Q: What does r2SCAN give for GdAg₈CuHg₁₄Ga₈S₃₂ [#1]?
A: The formation energy with respect to competing phases is 37 meV/atom.

Task: estimate the HSE06 result for PtSc₁₂Ga₃O₂₄ [#2].
Answer: formation energy with respect to competing phases 43 meV/atom

Q: What does r²SCAN+rVV10 give for ordered Mg₀.₂₅Zn₀.₇₅O [#160]?
A: The formation energy with respect to competing phases is 38 meV/atom.

Task: estimate the r2SCAN result for Ti₂CuHg [#99].
Answer: formation energy with respect to competing phases 13 meV/atom and DOS at the Fermi level 0.47 per eV per atom

Q: What does r2SCAN give for CaY₂MgAl₂Hf₂O₁₂ [#122]?
A: The formation energy with respect to competing phases is 8 meV/atom.

Task: estimate the r2SCAN result for KMoO3 [Pm-3m].
Answer: formation energy with respect to competing phases -1 meV/atom and DOS at the Fermi level 0.21 per eV per atom

Task: estimate the r²SCAN+rVV10 result for Sc₆S₇ [#147].
Answer: formation energy with respect to competing phases 77 meV/atom and DOS at the Fermi level 0.40 per eV per atom

Task: estimate the r²SCAN+rVV10 result for Bi₂Ti₃O₉ [#46] (remark: with spin-orbit coupling).
Answer: formation energy with respect to competing phases 44 meV/atom

Task: estimate the r2SCAN result for TaNb₁₁Si₁₁B [#44].
Answer: formation energy with respect to competing phases 80 meV/atom, cohesive energy per atom 6.25 eV/atom and DOS at the Fermi level 0.47 per eV per atom

Task: estimate the r²SCAN+rVV10 result for CaPb₂WO₆ [#14] (remark: with spin-orbit coupling).
Answer: formation energy with respect to competing phases 55 meV/atom

Task: estimate the r2SCAN result for Nb₅VO₁₅ [#9].
Answer: formation energy with respect to competing phases 23 meV/atom

Q: What does r2SCAN give for MnB₃ [#12]?
A: The formation energy with respect to competing phases is 101 meV/atom and the DOS at the Fermi level is 0.17 per eV per atom.

Q: What does r²SCAN+rVV10 give for CsAg₂VSeS₃ [#33]?
A: The formation energy with respect to competing phases is 28 meV/atom.

Task: estimate the r2SCAN result for Nb6AuBi [Cmcm] (remark: with spin-orbit coupling).
Answer: formation energy with respect to competing phases 100 meV/atom

Task: estimate the r2SCAN result for CaBe₈N₆ [#12].
Answer: formation energy with respect to competing phases 59 meV/atom

Q: What does HSE06 give for Tm₂Hf₂O₇ [#1]?
A: The formation energy with respect to competing phases is 25 meV/atom.